Relaxed structures from a DFT study of Be on Hf's site in HfZrO4 (P-1)

They can include metastable forms and reference structures, such as a clean host or a free molecule. Learned potentials proposed many of the starting structures, and made any amorphous part.

A periodic cell (BeHf11O48Zr12, charge -2), relaxed in r2SCAN with forces of up to 0.19 eV/Å left:
72
Lattice="-6.0065 5.1987 -5.2178 -6.0416 -5.2094 -5.2139 -3.3502 0.0228 10.493" pbc="T T T"
O -8.563 -0.884 -7.032
Zr -10.283 0.269 -6.746
Hf -7.36 -2.403 -6.273
Hf -7.333 2.84 -6.281
O -9.048 1.757 -5.997
O -10.962 -1.255 -5.322
O -6.448 -4.015 -5.237
O -6.261 1.324 -5.077
O -11.352 1.305 -5.029
O -8.163 -1.74 -4.403
O -8.07 3.501 -4.403
Hf -9.858 -2.813 -4.138
Hf -9.765 2.397 -4.099
Zr -6.877 -0.289 -3.687
Zr -12.061 -0.205 -3.661
O -8.618 0.885 -3.385
O -10.499 -1.35 -2.711
O -5.311 3.863 -2.722
O -5.419 -1.259 -2.569
O -5.835 1.397 -2.484
O -10.939 1.365 -2.446
O -5.966 -3.963 -2.325
O -7.742 -0.962 -1.789
O -2.503 -0.852 -1.78
O -7.674 4.293 -1.791
O -12.793 -0.875 -1.75
Zr -9.358 0.217 -1.489
Zr -4.28 0.193 -1.514
Hf -6.445 -2.387 -1.079
Hf -6.467 2.847 -1.086
O -8.17 1.733 -0.757
O -3.113 1.784 -0.822
O -8.198 -3.48 -0.743
O -10.055 -1.287 -0.087
O -4.882 -1.275 -0.044
O -5.408 1.276 0.136
O -10.48 1.271 0.172
O -7.241 -1.71 0.823
O -7.229 3.5 0.831
O -12.354 -1.746 0.856
Hf -8.964 -2.808 1.112
Hf -8.932 2.394 1.136
Zr -6.04 -0.218 1.548
Zr -0.837 -0.119 1.512
Zr -11.171 -0.236 1.584
O -7.76 0.897 1.834
O -2.646 0.901 1.806
O -7.748 -4.255 1.888
O -12.881 0.908 1.856
O -9.574 -1.339 2.517
O -4.444 -1.344 2.525
O -9.555 3.874 2.547
O -10.091 -3.816 2.719
O -4.952 1.369 2.749
O -10.064 1.381 2.793
O -6.76 -0.884 3.48
Zr -3.339 0.245 3.717
Zr -8.525 -4.917 3.79
Zr -8.511 0.237 3.777
Hf -5.54 -2.36 4.144
Hf -5.588 2.829 4.161
O -7.29 1.746 4.467
O -7.218 -3.512 4.562
O -3.992 -1.265 5.125
O -9.286 -1.146 5.089
O -9.072 3.941 5.165
O -4.495 1.277 5.358
Be -7.09 -3.122 6.102
O -6.233 -1.835 6.104
Hf -8.055 2.414 6.377
Zr -5.163 -0.225 6.783
O -6.895 0.857 7.038

A periodic cell (BeHf11O48Zr12), relaxed in r2SCAN with forces of up to 0.26 eV/Å left:
72
Lattice="-6.0065 5.1987 -5.2178 -6.0416 -5.2094 -5.2139 -3.3502 0.0228 10.493" pbc="T T T"
O -8.592 -0.798 -7.139
Zr -10.34 0.155 -6.585
Hf -7.362 -2.428 -6.29
Hf -7.37 2.803 -6.283
O -9.084 1.712 -6.036
O -6.556 -4.069 -5.301
O -10.969 -1.289 -5.262
O -6.236 1.237 -5.087
O -11.356 1.278 -4.964
O -8.172 -1.678 -4.488
O -8.086 3.488 -4.42
Hf -9.836 -2.837 -4.102
Hf -9.771 2.39 -4.076
Zr -6.876 -0.296 -3.703
Zr -12.069 -0.225 -3.582
O -8.608 0.882 -3.374
O -5.268 -1.414 -2.778
O -10.473 -1.367 -2.675
O -5.275 3.827 -2.689
O -5.828 1.327 -2.471
O -10.917 1.346 -2.373
O -5.838 -4.02 -2.309
O -12.834 -0.963 -1.761
O -7.63 -0.975 -1.827
O -2.512 -0.891 -1.812
O -7.662 4.24 -1.827
Zr -9.324 0.21 -1.482
Zr -4.235 0.216 -1.504
Zr -14.592 0.202 -1.41
Hf -6.411 -2.435 -1.09
Hf -6.472 2.805 -1.068
O -3.103 1.787 -0.813
O -8.109 -3.565 -0.691
O -8.137 1.682 -0.712
O -10.01 -1.292 -0.07
O -4.888 -1.295 -0.107
O -10.468 1.283 0.215
O -5.367 1.272 0.158
O -12.374 -1.658 0.826
O -7.238 -1.695 0.768
O -7.25 3.537 0.81
O -13.499 1.445 1.014
Hf -8.899 -2.834 1.125
Hf -8.904 2.387 1.167
Zr -11.07 -0.259 1.539
Zr -6.029 -0.25 1.538
Zr -0.805 -0.158 1.512
O -2.569 0.941 1.847
O -7.724 0.91 1.89
O -7.67 -4.173 2.053
O -4.444 -1.354 2.525
O -9.586 -1.341 2.527
O -9.562 3.866 2.56
O -10.066 -3.815 2.708
O -4.917 1.341 2.764
O -10.07 1.352 2.795
O -6.814 -1.007 3.394
Zr -3.312 0.219 3.717
Zr -8.461 0.211 3.784
Hf -5.556 -2.356 4.231
Hf -5.563 2.81 4.175
O -7.229 1.67 4.519
O -7.144 -3.708 4.767
O -4.012 -1.294 5.146
O -9.093 -1.33 5.172
O -9.094 3.88 5.183
O -4.435 1.287 5.358
O -6.419 -1.53 5.967
Be -7.87 -2.069 6.384
Hf -8.034 2.396 6.38
Zr -5.141 -0.185 6.778
O -6.829 0.954 7.115

A periodic cell (BeHf11O48Zr12, charge +2), relaxed in r2SCAN with forces of up to 0.52 eV/Å left:
72
Lattice="-6.0065 5.1987 -5.2178 -6.0416 -5.2094 -5.2139 -3.3502 0.0228 10.493" pbc="T T T"
O -8.564 -0.86 -7.129
Zr -10.283 0.199 -6.701
Hf -7.368 -2.321 -6.278
Hf -7.327 2.805 -6.322
O -9.029 1.696 -6.042
O -10.94 -1.269 -5.331
O -11.357 1.289 -5.08
O -6.222 1.371 -5.1
O -6.239 -3.797 -5
O -8.186 -1.672 -4.463
O -8.129 3.561 -4.516
Hf -9.768 2.395 -4.176
Hf -9.841 -2.803 -4.128
Be -5.494 -2.903 -3.747
Zr -12.052 -0.189 -3.656
Zr -6.892 -0.206 -3.75
O -8.589 0.946 -3.401
O -5.46 -1.513 -2.849
O -10.489 -1.329 -2.718
O -5.317 3.85 -2.725
O -5.822 -3.901 -2.467
O -5.763 1.334 -2.486
O -10.9 1.38 -2.499
O -2.56 -1.007 -1.995
O -7.637 -0.877 -1.797
O -7.665 4.288 -1.821
O -12.754 -0.808 -1.705
Zr -4.218 0.197 -1.551
Zr -9.302 0.235 -1.515
Zr -14.497 0.232 -1.365
Hf -6.437 -2.365 -1.088
Hf -6.447 2.822 -1.083
O -3.023 1.676 -0.812
O -8.177 1.78 -0.75
O -8.093 -3.518 -0.705
O -4.876 -1.258 -0.154
O -9.958 -1.254 -0.1
O -10.484 1.315 0.137
O -5.369 1.304 0.138
O -7.175 -1.67 0.809
O -7.253 3.575 0.81
O -12.293 -1.724 0.85
Hf -8.839 -2.762 1.125
Hf -8.894 2.406 1.148
Zr -11.003 -0.252 1.508
Zr -5.996 -0.173 1.536
Zr -0.896 -0.202 1.519
O -12.825 0.889 1.698
O -7.719 0.908 1.838
O -2.587 0.966 1.871
O -7.665 -4.138 2.059
O -9.528 -1.35 2.518
O -4.391 -1.331 2.502
O -9.474 3.925 2.59
O -10.066 -3.841 2.828
O -10.032 1.383 2.751
O -4.908 1.369 2.773
O -6.717 -0.918 3.536
Zr -3.308 0.282 3.73
Zr -8.441 0.263 3.781
Hf -5.42 -2.378 4.031
Hf -5.539 2.858 4.167
O -7.251 1.794 4.448
O -7.129 -3.444 4.723
O -9.269 -1.113 5.07
O -9.108 3.991 5.186
O -4.24 -1.251 5.253
O -4.385 1.357 5.386
O -7.132 -3.108 6.173
Hf -7.995 2.43 6.352
Zr -5.004 -0.019 6.879
O -6.851 0.818 6.973

A periodic cell (BeHf11O48Zr12, charge -1, atomic moments summing to 0.8 μB), relaxed in r2SCAN:
72
Lattice="-6.0065 5.1987 -5.2178 -6.0416 -5.2094 -5.2139 -3.3502 0.0228 10.493" pbc="T T T"
O -8.606 -0.884 -7.069
Zr -10.301 0.256 -6.716
Hf -7.354 -2.396 -6.307
Hf -7.35 2.803 -6.266
O -9.05 1.721 -5.956
O -6.407 -4.021 -5.254
O -10.966 -1.277 -5.318
O -6.25 1.293 -5.072
O -11.349 1.296 -5.002
O -8.159 -1.734 -4.438
O -8.094 3.505 -4.412
Hf -9.854 -2.822 -4.135
Hf -9.756 2.374 -4.072
Zr -6.835 -0.336 -3.729
Zr -12.054 -0.226 -3.649
O -8.579 0.856 -3.388
O -5.17 -1.554 -2.749
O -10.475 -1.348 -2.715
O -5.326 3.816 -2.724
O -5.811 1.291 -2.472
O -10.896 1.351 -2.415
O -6.009 -4.043 -2.282
O -7.58 -0.953 -1.826
O -12.824 -0.915 -1.792
O -2.512 -0.914 -1.83
O -7.701 4.244 -1.814
Zr -14.621 0.197 -1.464
Zr -9.315 0.201 -1.496
Zr -4.239 0.197 -1.498
Hf -6.438 -2.446 -1.062
Hf -6.465 2.822 -1.091
O -3.081 1.735 -0.815
O -8.192 -3.495 -0.717
O -8.153 1.698 -0.747
O -10.054 -1.268 -0.109
O -4.897 -1.281 -0.085
O -5.387 1.279 0.137
O -10.492 1.308 0.173
O -12.402 -1.66 0.823
O -7.256 -1.696 0.807
O -7.247 3.526 0.797
Hf -8.986 -2.764 1.113
Hf -8.925 2.389 1.13
Zr -6.038 -0.224 1.536
Zr -0.842 -0.142 1.507
Zr -11.261 -0.139 1.575
O -7.746 0.916 1.84
O -2.629 0.906 1.813
O -7.728 -4.219 1.921
O -12.929 1.161 1.936
O -9.632 -1.3 2.483
O -4.456 -1.348 2.524
O -9.565 3.88 2.521
O -10.108 -3.819 2.701
O -4.939 1.372 2.746
O -10.067 1.391 2.794
O -6.759 -0.876 3.45
Zr -3.333 0.24 3.708
Zr -8.498 0.235 3.756
O -7.263 -3.513 4.244
Hf -5.548 -2.345 4.173
Hf -5.587 2.838 4.156
O -7.272 1.727 4.485
O -4.018 -1.251 5.137
O -9.269 -1.174 5.053
O -9.104 3.904 5.16
O -4.495 1.3 5.352
O -6.358 -1.748 6.048
Hf -8.044 2.394 6.368
Zr -5.158 -0.202 6.746
Be -7.391 -2.487 6.956
O -6.86 0.895 7.069

A periodic cell (BeHf11O48Zr12, charge +1, atomic moments summing to 0.9 μB), relaxed in r2SCAN with forces of up to 0.65 eV/Å left:
72
Lattice="-6.0065 5.1987 -5.2178 -6.0416 -5.2094 -5.2139 -3.3502 0.0228 10.493" pbc="T T T"
O -8.573 -0.807 -7.134
Zr -10.341 0.139 -6.565
Hf -7.361 -2.406 -6.282
Hf -7.382 2.781 -6.265
O -9.09 1.703 -6.038
O -10.958 -1.307 -5.252
O -6.458 -4.038 -5.247
O -6.233 1.254 -5.085
O -11.362 1.26 -4.972
O -8.154 -1.681 -4.478
O -8.093 3.469 -4.406
Hf -9.823 -2.844 -4.095
Hf -9.792 2.386 -4.079
Zr -6.899 -0.26 -3.687
Zr -12.06 -0.239 -3.59
O -8.63 0.88 -3.368
O -5.275 -1.371 -2.785
O -10.467 -1.366 -2.666
O -5.265 3.83 -2.677
O -5.826 1.337 -2.466
O -10.939 1.351 -2.37
O -5.81 -4.024 -2.328
O -12.826 -0.956 -1.754
O -7.631 -0.965 -1.816
O -2.498 -0.891 -1.801
O -7.654 4.235 -1.81
Zr -14.612 0.132 -1.465
Zr -9.335 0.2 -1.479
Zr -4.23 0.205 -1.498
Hf -6.409 -2.439 -1.099
Hf -6.472 2.784 -1.05
O -3.055 1.761 -0.798
O -8.106 -3.562 -0.703
O -8.157 1.682 -0.715
O -9.982 -1.309 -0.058
O -4.887 -1.306 -0.11
O -10.504 1.267 0.223
O -5.349 1.265 0.156
O -7.218 -1.719 0.781
O -12.364 -1.633 0.838
O -7.243 3.513 0.827
Hf -8.879 -2.854 1.121
Hf -8.907 2.379 1.157
Zr -6.027 -0.249 1.533
Zr -10.993 -0.304 1.559
Zr -0.828 -0.196 1.551
O -7.734 0.894 1.88
O -2.562 0.926 1.855
O -7.693 -4.229 2.017
O -4.439 -1.354 2.534
O -9.547 -1.368 2.551
O -9.559 3.851 2.557
O -10.082 -3.837 2.739
O -10.066 1.34 2.797
O -4.908 1.342 2.768
O -6.79 -0.98 3.407
Zr -3.309 0.221 3.728
Zr -8.44 0.236 3.788
Hf -5.523 -2.332 4.213
Hf -5.549 2.809 4.184
O -7.223 1.691 4.521
O -7.197 -3.673 4.69
O -9.075 -1.293 5.182
O -4.008 -1.294 5.157
O -9.106 3.887 5.196
O -4.433 1.281 5.368
O -7.718 -3.612 6.025
O -6.42 -1.57 5.981
Be -7.96 -1.883 6.298
Hf -8.026 2.405 6.387
Zr -5.151 -0.187 6.782
O -6.837 0.94 7.11

A periodic cell (BeHf11O48Zr12, charge +2), relaxed in r2SCAN with forces of up to 0.48 eV/Å left:
72
Lattice="-6.0065 5.1987 -5.2178 -6.0416 -5.2094 -5.2139 -3.3502 0.0228 10.493" pbc="T T T"
O -8.573 -0.841 -7.133
Zr -10.321 0.222 -6.677
Hf -7.415 -2.33 -6.311
Hf -7.338 2.809 -6.306
O -9.03 1.7 -6.023
O -10.953 -1.265 -5.317
O -6.227 1.303 -5.107
O -6.221 -3.787 -5.038
O -11.347 1.301 -5.03
O -8.187 -1.656 -4.492
O -8.115 3.573 -4.505
Be -5.434 -2.486 -4.234
Hf -9.754 2.408 -4.161
Hf -9.847 -2.801 -4.121
Zr -6.919 -0.204 -3.708
Zr -12.052 -0.188 -3.643
O -8.585 0.957 -3.368
O -5.467 -1.544 -2.867
O -10.482 -1.334 -2.705
O -5.311 3.828 -2.714
O -5.775 1.321 -2.481
O -10.89 1.371 -2.474
O -5.903 -4.015 -2.331
O -2.564 -1.01 -1.994
O -7.641 -0.894 -1.795
O -7.697 4.258 -1.824
O -12.758 -0.817 -1.703
Zr -4.227 0.183 -1.551
Zr -9.307 0.229 -1.489
Zr -14.509 0.218 -1.375
Hf -6.431 -2.412 -1.113
Hf -6.458 2.825 -1.077
O -3.031 1.681 -0.83
O -8.118 -3.512 -0.693
O -8.165 1.751 -0.72
O -4.884 -1.266 -0.168
O -9.976 -1.248 -0.075
O -5.36 1.299 0.142
O -10.482 1.324 0.153
O -7.182 -1.675 0.815
O -7.253 3.57 0.819
O -12.312 -1.724 0.861
Hf -8.847 -2.757 1.129
Hf -8.893 2.403 1.165
Zr -11.037 -0.232 1.52
Zr -6.003 -0.182 1.529
Zr -0.85 -0.151 1.545
O -12.851 0.979 1.681
O -7.72 0.901 1.868
O -2.582 0.98 1.868
O -7.682 -4.152 2.05
O -9.545 -1.339 2.55
O -4.404 -1.328 2.496
O -9.486 3.925 2.595
O -10.083 -3.838 2.811
O -10.03 1.382 2.764
O -4.914 1.369 2.771
O -6.716 -0.918 3.552
Zr -3.306 0.285 3.725
Zr -8.437 0.247 3.787
Hf -5.408 -2.375 4.034
Hf -5.545 2.851 4.175
O -7.263 1.789 4.446
O -7.102 -3.474 4.655
O -9.157 -1.258 5.154
O -9.104 3.977 5.194
O -4.225 -1.248 5.255
O -4.405 1.359 5.386
O -7.111 -3.061 6.094
Hf -8.008 2.421 6.354
Zr -5.015 -0.025 6.868
O -6.869 0.798 6.963

A periodic cell (BeHf11O48Zr12), relaxed in r2SCAN with forces of up to 0.24 eV/Å left:
72
Lattice="-6.0065 5.1987 -5.2178 -6.0416 -5.2094 -5.2139 -3.3502 0.0228 10.493" pbc="T T T"
O -8.539 -0.799 -7.118
Zr -10.266 0.18 -6.642
Hf -7.34 -2.458 -6.275
Hf -7.337 2.795 -6.308
O -9.059 1.716 -6.034
O -6.547 -4.081 -5.29
O -10.929 -1.271 -5.299
O -6.221 1.217 -5.096
O -11.362 1.281 -5.057
O -8.122 -1.7 -4.46
O -8.062 3.444 -4.415
Hf -9.812 -2.826 -4.122
Hf -9.781 2.379 -4.089
Zr -6.846 -0.297 -3.662
Zr -12.049 -0.229 -3.637
O -4.634 -3.848 -3.382
O -8.613 0.875 -3.385
O -10.467 -1.367 -2.693
O -5.269 3.877 -2.712
O -5.824 -3.89 -2.461
O -5.392 -1.263 -2.546
O -5.82 1.394 -2.486
O -10.947 1.346 -2.438
O -7.722 -0.946 -1.79
O -2.488 -0.874 -1.78
O -7.601 4.308 -1.807
O -12.772 -0.886 -1.739
Zr -9.355 0.225 -1.501
Zr -4.237 0.203 -1.508
Zr -14.526 0.255 -1.423
Hf -6.454 2.816 -1.07
Hf -6.428 -2.295 -1.016
O -8.092 -3.526 -0.756
O -8.166 1.724 -0.752
O -3.099 1.826 -0.843
O -9.985 -1.313 -0.065
O -4.856 -1.264 -0.017
O -5.364 1.283 0.147
O -10.502 1.242 0.19
O -7.223 -1.689 0.823
O -7.211 3.485 0.833
O -12.349 -1.647 0.853
Hf -8.902 -2.872 1.099
Hf -8.906 2.392 1.142
Zr -0.849 -0.22 1.448
Zr -10.975 -0.306 1.558
Zr -5.994 -0.206 1.579
O -2.605 0.886 1.803
O -7.72 -4.288 1.9
O -7.743 0.89 1.88
O -9.524 -1.368 2.55
O -4.416 -1.368 2.55
O -9.56 3.837 2.545
O -10.065 -3.826 2.695
O -10.069 1.327 2.783
O -4.91 1.354 2.759
O -6.732 -0.897 3.47
Zr -3.31 0.209 3.721
Zr -8.438 0.21 3.807
Hf -5.583 -2.405 4.209
Hf -5.551 2.824 4.17
O -7.239 1.728 4.495
O -7.333 -3.461 4.58
O -4.009 -1.305 5.149
O -9.027 -1.378 5.211
O -9.078 3.882 5.159
O -4.437 1.264 5.342
Be -7.799 -2.461 5.844
O -6.375 -1.735 6.06
Hf -8.019 2.407 6.378
Zr -5.163 -0.248 6.77
O -6.851 0.9 7.071

A periodic cell (BeHf11O48Zr12, charge -1, atomic moments summing to 0.8 μB), relaxed in r2SCAN with forces of up to 0.16 eV/Å left:
72
Lattice="-6.0065 5.1987 -5.2178 -6.0416 -5.2094 -5.2139 -3.3502 0.0228 10.493" pbc="T T T"
O -8.491 -0.9 -6.962
Zr -10.248 0.245 -6.796
Hf -7.298 -2.442 -6.264
Hf -7.366 2.798 -6.281
O -9.061 1.732 -5.993
O -10.942 -1.276 -5.311
O -6.378 -4.052 -5.241
O -6.273 1.241 -5.097
O -11.366 1.3 -5.019
O -8.093 -1.76 -4.405
O -8.087 3.485 -4.411
Hf -9.832 -2.814 -4.131
Hf -9.787 2.39 -4.1
Zr -6.929 -0.253 -3.669
Zr -12.024 -0.224 -3.656
O -8.639 0.875 -3.372
O -5.283 -1.36 -2.762
O -10.454 -1.351 -2.701
O -5.325 3.809 -2.715
O -5.831 1.337 -2.465
O -10.935 1.354 -2.422
O -5.984 -3.992 -2.326
O -7.629 -0.915 -1.772
O -2.506 -0.889 -1.812
O -7.685 4.264 -1.792
O -12.786 -0.902 -1.746
Zr -14.595 0.159 -1.457
Zr -9.365 0.213 -1.456
Zr -4.237 0.215 -1.495
Hf -6.45 -2.448 -1.075
Hf -6.458 2.835 -1.072
O -3.047 1.75 -0.819
O -8.195 -3.49 -0.727
O -8.16 1.711 -0.746
O -10.036 -1.288 -0.072
O -4.9 -1.281 -0.107
O -5.362 1.282 0.138
O -10.503 1.296 0.17
O -7.231 -1.735 0.833
O -7.231 3.509 0.829
O -12.34 -1.808 0.877
Hf -8.967 -2.79 1.133
Hf -8.927 2.377 1.127
Zr -6.032 -0.228 1.528
Zr -0.828 -0.148 1.522
Zr -11.236 -0.205 1.602
O -12.906 0.772 1.847
O -7.748 0.891 1.834
O -2.627 0.892 1.813
O -7.742 -4.275 1.905
O -4.445 -1.351 2.516
O -9.572 3.855 2.529
O -9.537 -1.367 2.59
O -10.114 -3.851 2.711
O -4.933 1.369 2.747
O -10.05 1.369 2.785
O -6.731 -0.854 3.44
Zr -8.486 0.225 3.743
Zr -3.335 0.231 3.712
O -7.307 -3.469 4.197
Hf -5.559 -2.349 4.172
Hf -5.577 2.813 4.179
O -7.288 1.725 4.462
O -9.038 -1.265 5.228
O -4.034 -1.275 5.155
O -9.095 3.871 5.166
O -4.48 1.268 5.355
O -6.451 -1.686 5.993
Be -7.95 -1.71 6.344
Hf -8.05 2.386 6.366
Zr -5.161 -0.216 6.761
O -6.9 0.845 7.053

A periodic cell (BeHf11O48Zr12, charge -1, atomic moments summing to 0.8 μB), relaxed in r2SCAN with forces of up to 0.31 eV/Å left:
72
Lattice="-6.0065 5.1987 -5.2178 -6.0416 -5.2094 -5.2139 -3.3502 0.0228 10.493" pbc="T T T"
O -8.527 -0.91 -6.951
Zr -10.309 0.19 -6.634
Hf -7.382 -2.48 -6.228
Hf -7.359 2.799 -6.233
O -9.081 1.713 -5.99
O -10.968 -1.31 -5.251
O -6.457 -4.062 -5.166
O -6.267 1.195 -5.047
O -11.361 1.254 -4.956
O -8.13 -1.778 -4.369
O -8.081 3.437 -4.354
Hf -9.856 -2.857 -4.071
Hf -4.732 2.35 -4.065
Hf -9.78 2.358 -4.037
Zr -6.887 -0.338 -3.595
Zr -12.078 -0.248 -3.593
O -8.636 0.838 -3.328
O -5.303 3.826 -2.66
O -10.504 -1.398 -2.646
O -5.43 -1.312 -2.503
O -10.961 1.304 -2.382
O -5.865 1.359 -2.425
O -5.969 -4.029 -2.242
O -7.752 -1.008 -1.732
O -12.782 -0.864 -1.653
O -2.534 -0.907 -1.745
O -7.692 4.233 -1.727
Zr -4.293 0.15 -1.452
Zr -14.554 0.234 -1.379
Zr -9.372 0.173 -1.435
Hf -6.453 -2.446 -1.013
Hf -6.488 2.793 -1.012
O -3.109 1.741 -0.765
O -8.216 -3.532 -0.686
O -8.188 1.682 -0.691
O -10.053 -1.329 -0.009
O -4.891 -1.321 0.015
O -10.52 1.244 0.226
O -5.398 1.239 0.199
O -7.248 -1.765 0.887
O -12.388 -1.733 0.939
O -7.234 3.439 0.908
Hf -8.96 -2.87 1.172
Hf -8.946 2.362 1.192
Zr -11.105 -0.295 1.645
Zr -6.044 -0.267 1.605
Zr -0.85 -0.163 1.584
O -12.94 0.794 1.835
O -7.794 -4.355 1.906
O -7.78 0.853 1.899
O -2.656 0.852 1.869
O -9.554 -1.387 2.611
O -4.455 -1.403 2.592
O -9.591 3.826 2.601
O -10.13 -3.863 2.771
O -10.091 1.336 2.832
O -4.958 1.331 2.808
O -6.74 -0.876 3.525
Zr -8.487 0.214 3.812
Zr -3.359 0.195 3.78
Hf -5.559 -2.432 4.214
Hf -5.587 2.797 4.221
O -7.4 -3.357 4.457
O -7.304 1.743 4.514
O -9.06 -1.347 5.23
O -4.039 -1.316 5.211
O -9.103 3.886 5.22
O -4.522 1.244 5.414
Be -7.809 -2.284 5.552
O -6.435 -1.738 6.05
Zr -5.206 -0.267 6.82
O -6.918 0.846 7.105

A periodic cell (BeHf11O48Zr12, charge +2), relaxed in r2SCAN with forces of up to 0.39 eV/Å left:
72
Lattice="-6.0065 5.1987 -5.2178 -6.0416 -5.2094 -5.2139 -3.3502 0.0228 10.493" pbc="T T T"
O -8.572 -0.827 -7.148
Zr -10.347 0.145 -6.558
Hf -7.384 -2.309 -6.323
Hf -7.391 2.769 -6.259
O -9.085 1.683 -6.035
O -10.933 -1.326 -5.251
O -6.096 -3.873 -5.107
O -6.23 1.308 -5.079
O -11.365 1.249 -4.982
O -8.147 -1.663 -4.492
O -8.119 3.468 -4.405
Hf -9.786 -2.854 -4.082
Hf -9.818 2.386 -4.076
Zr -6.914 -0.219 -3.681
Zr -12.027 -0.261 -3.62
Zr -6.861 4.93 -3.591
O -8.646 0.893 -3.362
O -5.288 -1.342 -2.794
O -10.452 -1.38 -2.664
O -5.262 3.814 -2.661
O -5.812 1.333 -2.456
O -10.973 1.338 -2.368
O -5.809 -4.034 -2.325
O -12.814 -0.987 -1.789
O -7.643 -0.967 -1.828
O -2.504 -0.908 -1.809
O -7.659 4.202 -1.806
Zr -14.564 0.05 -1.549
Zr -9.342 0.197 -1.484
Zr -4.219 0.199 -1.484
Hf -6.426 -2.436 -1.111
Hf -6.455 2.754 -1.029
O -2.952 1.698 -0.751
O -8.118 -3.562 -0.709
O -8.142 1.66 -0.714
O -9.977 -1.317 -0.062
O -4.894 -1.315 -0.116
O -10.5 1.26 0.204
O -5.309 1.264 0.163
O -7.217 -1.729 0.779
O -12.378 -1.6 0.817
O -7.242 3.506 0.814
Hf -8.869 -2.863 1.133
Hf -8.904 2.366 1.135
Zr -10.977 -0.3 1.528
Zr -6.027 -0.259 1.534
O -7.716 0.905 1.879
O -2.517 0.924 1.874
O -7.695 -4.279 1.96
O -9.547 -1.371 2.532
O -4.45 -1.361 2.539
O -9.569 3.821 2.542
O -10.066 -3.862 2.833
O -10.07 1.328 2.787
O -4.883 1.326 2.781
O -6.805 -0.986 3.411
Zr -3.32 0.211 3.754
Zr -8.437 0.271 3.774
Hf -5.555 -2.347 4.218
Hf -5.522 2.796 4.185
O -7.212 1.699 4.53
O -7.239 -3.738 4.706
O -4.039 -1.302 5.157
O -9.108 -1.207 5.164
O -9.149 3.951 5.205
O -4.434 1.279 5.403
O -8.1 -3.499 5.878
O -6.449 -1.614 6
Be -7.986 -1.754 6.293
Hf -8.014 2.412 6.385
Zr -5.165 -0.205 6.79
O -6.826 0.955 7.122

A periodic cell (BeHf11O48Zr12, charge -1, atomic moments summing to 0.8 μB), relaxed in r2SCAN with forces of up to 0.40 eV/Å left:
72
Lattice="-6.0065 5.1987 -5.2178 -6.0416 -5.2094 -5.2139 -3.3502 0.0228 10.493" pbc="T T T"
O -8.503 -0.903 -6.992
Zr -10.288 0.207 -6.698
Hf -7.325 -2.449 -6.264
Hf -7.347 2.83 -6.293
O -9.041 1.708 -6.006
O -10.944 -1.287 -5.306
O -6.464 -4.043 -5.212
O -6.253 1.262 -5.099
O -11.361 1.282 -5.027
O -8.126 -1.739 -4.417
O -8.098 3.479 -4.429
Hf -9.839 -2.837 -4.115
Hf -9.801 2.401 -4.101
Zr -6.941 -0.247 -3.694
Zr -12.055 -0.231 -3.638
O -8.634 0.899 -3.376
O -5.296 -1.343 -2.813
O -10.451 -1.369 -2.697
O -5.29 3.84 -2.717
O -5.839 1.354 -2.481
O -10.94 1.344 -2.424
O -5.935 -4.006 -2.333
O -12.791 -0.944 -1.779
O -7.642 -0.923 -1.803
O -2.519 -0.885 -1.808
O -7.687 4.247 -1.808
Zr -9.37 0.225 -1.472
Zr -4.24 0.226 -1.514
Zr -14.499 0.263 -1.405
Hf -6.461 -2.44 -1.112
Hf -6.469 2.82 -1.078
O -8.181 -3.522 -0.753
O -3.072 1.756 -0.801
O -8.147 1.695 -0.743
O -4.907 -1.304 -0.15
O -10.029 -1.299 -0.081
O -5.369 1.268 0.137
O -10.469 1.256 0.19
O -12.373 -1.695 0.846
O -7.238 -1.732 0.783
O -7.226 3.497 0.807
Hf -8.929 -2.835 1.114
Hf -8.927 2.398 1.134
Zr -6.042 -0.251 1.518
Zr -0.848 -0.158 1.507
Zr -11.108 -0.269 1.585
O -2.629 0.891 1.832
O -7.742 -4.288 1.875
O -7.739 0.906 1.851
O -12.764 0.995 1.96
O -9.539 -1.351 2.544
O -4.471 -1.355 2.492
O -9.572 3.855 2.535
O -10.076 -3.821 2.734
O -4.948 1.345 2.756
O -10.047 1.366 2.793
O -6.797 -0.948 3.396
Zr -8.465 0.237 3.743
Zr -3.362 0.189 3.72
Hf -5.676 -2.429 4.233
Hf -5.567 2.812 4.162
O -7.226 -3.612 4.537
O -7.249 1.699 4.492
O -9.059 -1.278 5.188
O -4.047 -1.314 5.154
O -9.084 3.906 5.171
O -4.467 1.271 5.357
O -6.462 -1.542 6.001
Be -7.98 -1.72 6.299
Hf -8.051 2.401 6.367
Zr -5.128 -0.203 6.784
O -6.852 0.936 7.096
